| Compound | Symmetry | Theory | Remark | me* [m0] |
|---|---|---|---|---|
| Cu2ZnBr4 | I-42m, tetragonal | GFN1-xTB (tight binding) | - | 0.75 |
| ordered In0.75Ga0.25Se0.75S0.25 | R3m, rhombohedral | r2SCAN+D3(BJ) | - | 0.13 |
| Na2YAuI5Br | P1, triclinic | DFT-r2SCAN | doubtful | 1.23 |
| Ba2CuAgCd2S5 | Cm, monoclinic | SG4 | - | 0.23 |
| ordered Sc0.4In0.6N | Imm2, orthorhombic | DFT-PBEsol | - | 0.25 |
| LuCuO2 | P6_3/mmc, hexagonal | DFT-r2SCAN | - | 0.68 |
| Li2ScAlO4 | I-42m, tetragonal | DFT-PBEsol | doubtful: two programs disagree under PBEsol | 0.75 |
| Ca4ZnSe5 | I-4m2, tetragonal | DFT-PBEsol | - | 0.28 |